1. RuCpEt(CO)2 adsorbed on Ru(0001), with a full layer of H in fcc hollows, non-dissociative adsorption, θ = 0.99 nm⁻²: vdW-DF2 (remark: not checked against measurements) adsorption energy, negative when adsorption is favourable -0.58 eV
2. tetragonal Pd₂Zr in I4/mmm, cell and coordinates from the r²SCAN meta-GGA: HSE06 + Boltzmann transport with a constant mean free path (remark: the same calculation in r2SCAN missed its lab check; the lattice has imaginary phonons at 295 K in one or more functionals; the mean Hall coefficient's sign depends on the scattering that is assumed; so anisotropic that a polycrystal's value can lie far from the mean) ordinary low-field Hall coefficient RH for B ∥ a at 295 K (negative for electrons) -1.80 ×10⁻¹⁰ m³/C, weak-field ordinary Hall constant at 295 K for a c-axis field (positive if hole-like) 2.93 ×10⁻¹⁰ m³/C, directionally averaged low-field Hall coefficient R0 at T = 295 K -0.220 ×10⁻¹⁰ m³/C
3. initially bare Mo(110), after adsorbing 10.7 N per nm², 0.84 nm² cell: r2SCAN+rVV10 (remark: a rebuilt layer, which a real surface needn't reach; from a provisional projection) arithmetic mean of the N-Mo ICOHP over added N atoms bonded to 3 Mo -5.60 eV, average N–Mo ICOBI of added N atoms coordinated to 3 Mo 0.84
4. thermally activated ALD of rhodium on Rh(111) with [Rh(η5-EtC5H4)(CO)2] in the first half-cycle and N₂H₄ in the second, doses: 10 Pa for 2 s then 100 Pa for 10 s, with 5 s purges: a mean-field microkinetic model on optB88-vdW//rev-vdW-DF2 (worse than guessing on published processes) (remark: this model missed its lab check; the model has no sink for the precursor's carbon, so any that stays limits growth; no growth of Rh, with solid C favoured; that may be false, as this functional puts deposition too far uphill; not yet steady) net Rh gain per ALD cycle at a substrate temperature of 100 °C 0.013 atoms/nm²
5. ZrCp(NMe2)3 adsorbed on fluorinated wurtzite ZnO(10-10), with 11.9 F per nm², coverage 0.50 per nm², intact: r2SCAN+rVV10 (remark: not checked against measurements; the surface is metastable, as it has a lower form; a bond of the surface opens) adsorption energy, negative when adsorption is favourable -2.74 eV
6. α-quartz SiO₂ in P3₂21, As_O defect, total magnetization (μB): 1 for q = +2, 0 for q = +1, metastable minimum for q = +2: HSE06 (remark: the spin is unsure; a lower state was found; such barriers missed their lab check, and real ones can be far lower) classical hole-capture energy barrier from the crossing of the configuration-coordinate curves, initial charge +1 0.04 eV, nonradiative hole capture barrier in the Marcus approximation, charge state +1 before capture 0.04 eV
7. CBrI₂ + Cl⁻ channel of DEA to gaseous CClBrI₂: B2GP-PLYP-D3(BJ)//ωB97X-D3(BJ) (remark: not checked against measurements) thermochemical threshold Eth(0 K) -0.71 eV
8. amorphous In-Ga oxide (In:Ga = 1:2), O atom (bonded to 1 In and 2 Ga at 1.86 to 2.14 Å), defect-free, quenched sample 2: r²SCAN (remark: such values missed their lab check; a learned potential made the glass) nuclear quadrupole coupling constant C_Q of ¹⁷O 3.22 MHz, asymmetry parameter η of the electric field gradient tensor 0.20
9. self-trapped-hole peroxide center with net charge +2 in amorphous Ga-Zn mixed oxide ([Ga]:[Zn] = 5:1), on atoms within a few Å of an O site at the top of the valence band, originally bonded to Ga at 1.90 Å, Ga at 1.90 Å, Zn at 2.07 Å, Ga at 2.29 Å: r²SCAN (remark: a learned potential made the glass; not checked against measurements, and a related check on crystals missed; one site in one model) transition level (2+/0) below Ec 2.24 eV, transition level (2+/0) above Ev 0.01 eV
10. gas-phase reaction NbF5(NH3) → NbF5 + NH3: a collision-limit estimate on CCSD(T)//PBE0-D3(BJ) (remark: not checked against measurements) maximum possible log10 k∞ at 200 °C, k∞ in s⁻¹ 4.2, maximum possible log10 k∞ at 300 °C, k∞ in s⁻¹ 6.5, maximum possible log10 k∞ at 400 °C, k∞ in s⁻¹ 8.1
11. bilayer of α-In2Se3 (fourfold side down) in AbBcA CaAbC stacking, stacking order: bottom → top, anions: uppercase: r2SCAN+rVV10 (remark: not checked against measurements; rough, as the gap is nearly or fully closed; a layer's own planes slip at some shifts, so it may keep its form only by symmetry) energy relative to AbBcA BcCaB stacking 2.34 meV per unit cell, electrostatic potential of the top vacuum region relative to the bottom one -2496.6 mV, net electron gain of the top layer from the bottom layer -4.84 ×10¹² cm⁻²
12. vacant O site near the interface of the HfO₂/SiO₂ stack on the (001) face of Si, 0.3 Å into the Si from interface 1, the upper (001) face of Si against SiO2, total charge 0, reaction: among the atoms of Si-Si + HCl, a step that breaks Si-Si, Hf-Cl and O-H and forms Si-H, Si-Cl and Si-H: r2SCAN+rVV10 (remark: one path at one site in one model; a more direct path may be much lower; an end point may not be fully relaxed; more than one step, with one saddle converged; not checked against measurements) TS energy referenced to the separated reactants, neutral site and gas-phase HCl 0.51 eV
13. diplatinum silicide in I4/mmm, #139, chlorine replacing platinum: PBEsol (remark: not checked against measurements) relative formation energy of Cl (most stable site = 0) under extreme Pt-rich conditions, at which a native defect forms at no energy cost 1.04 eV, relative formation energy of Cl (most stable site = 0) under extreme Si-rich conditions, at which a native defect forms at no energy cost 0.00 eV, E_f − E_f,min for Cl sites at mid-range chemical potentials 0.00 eV
14. isolated system of one neutral calcium atom and one neutral tungsten atom, lowest-energy spin-unrestricted solution found: scalar-relativistic r2SCAN expectation value of the total spin-squared operator S² at r = 2.2 Å 6.28, expectation value of the total spin-squared operator S² at r = 2.4 Å 12.04, expectation value of the total spin-squared operator S² at r = 2.6 Å 12.03
15. monolayer GeSe in the SnS structure, biaxial strain: +2%, polarization reversal: uniform, lattice: fixed: r²SCAN (remark: not checked against measurements) FE switching barrier height 544.08 meV per 4-atom cell
16. H/Si(100)-(2×1) (1 ML, one H per dimer atom), surface Si atom (bonded to H and 2 Si, and to F of the adsorbate; 0.1 Å above the adsorbate-free surface's top heavy atom; one of 2 alike) beside reacted XeF2 (split into Xe (with no bond to the surface) and 2 × F (on Si)), surface coverage 0.85 nm⁻²: PBEsol ΔSCF on r2SCAN+rVV10 geometries (remark: its lab check passed, but had no case like this; other products may be lower) Si 2p3/2 BE (vs. E_vac of the adsorbate-free surface, one-point calibration to experiment) 105.20 eV, Si 2p3/2 BE shift from the substrate signal 1.20 eV
17. the reaction AlH(acac)* → Al(acac)* + H* on Al/Sc-terminated Al3Sc(111), acac: acetylacetonate: optB88-vdW//rev-vdW-DF2 (remark: this method puts whole depositions too far uphill) ΔE_rxn (species adsorbed separately) 0.02 eV
18. non-crystalline In–Ga–Zn oxide with [In]:[Ga]:[Zn] = 2:1:3, O atom (bonded to 1 In and 2 Zn; 3.02 Å from the defect) at interstitial H (charge -1; as H on metal; nearest metals Zn at 1.7 Å, In at 2.0 Å, Zn at 3.0 Å, In at 3.0 Å and Zn at 3.5 Å): HSE06 on r2SCAN geometries (remark: such values missed their lab check; a learned potential made the glass; usually not the lowest form at this charge) nuclear quadrupole coupling constant C_Q of ¹⁷O 3.70 MHz
19. anatase TiO2 with 2 Y for Ti and 1 O vacancy in 8 formula units, lowest arrangement found, stress-free, space group P1, the ideal anatase cell's axes a ≤ b: r2SCAN+rVV10 (remark: not checked against measurements; the anatase cell is probably only metastable; the anatase cell is partly reconstructed; an anion lies between two sites, so this means little; includes local shifts around the defects) average Ti polar off-centering along a 0.047 Å, site-averaged Ti polar displacement δb 0.003 Å, average polar displacement of Ti along c 0.054 Å, ionic polarization calculated from formal charges 12.3 μC cm⁻²
20. amorphous InGaZnO4, Zn atom (bonded to 4 O at 1.90 to 2.08 Å), defect-free, quenched sample 7: LAK on r2SCAN geometries (remark: such values missed their lab check; a learned potential made the glass) ⁶⁷Zn quadrupole coupling constant (C_Q) 17.5 MHz
21. bond cleavage in adsorbed SiCl₂I₂ yielding SiClI₂* + Cl* on the Mo/Si termination of tetragonal MoSi₂(110): rev-vdW-DF2 (remark: this method missed its lab check) Ea from the adsorbed reactant 0.29 eV, apparent activation energy relative to the gas-phase reactant -2.49 eV
22. gaseous MnCl(CO)5, name: pentacarbonylchloromanganese: ωB97X-D3(BJ) distance between the manganese and chlorine atoms 2.352 Å, minimum center–ligand bond length r(Mn–C) 1.823 Å, longest center-to-ligand Mn–C distance 1.885 Å, smallest angle between two Mn–C bonds at the same Mn atom 90 degrees, maximum bond angle θ(C-Mn-C) 171 degrees, min ∠C-Mn-Cl 85 degrees
23. freestanding ZrO₂ membrane with (100) faces and 8 cation layers, derived from the tetragonal P42/nmc polymorph, indexed with a = 3.6 Å, b = 3.6 Å, c = 5.2 Å, coverage of 3 NH₃ per 37 Å² on each surface: one-shot HSE06 on r2SCAN+rVV10 orbitals and geometries (remark: not checked against measurements; some molecules are loosely bound and turn easily; sensitive to the arrangement of H; the k-mesh can miss a band edge) ionisation energy I (mean of top and bottom faces) 5.55 eV, χ (mean of both faces) 0.70 eV, calculated Eg (counting any surface states) 4.86 eV
24. bare W(110) slab, (cyclopentadienyl)tris(dimethylamido)hafnium adsorbed on a full inhibitor layer of pyrrole (bound by pyrrole → C4H4N* + ½ H2; 4.7 per nm²), less one molecule per cell,, 10 Pa gas pressure, 1.48 nm² cell: transition-state theory on rev-vdW-DF2//r2SCAN+rVV10 (remark: not checked against measurements; with estimated vibrations) log10 of the fractional coverage of physisorbed or chemisorbed intact molecules in equilibrium with the gas at 250 °C, not counting reactions -6.8